## InAl7N8 [Cm, #8], P dopant on an Al site, an ordered alloy, on the 2a site with 4 N neighbours at a mean 1.91 Å
DFT-HSE06 results
distance from the P atom to its nearest neighbour, N (charge -2): 1.85 Å
displacement of the P atom from the lattice site (charge -2): 0.65 Å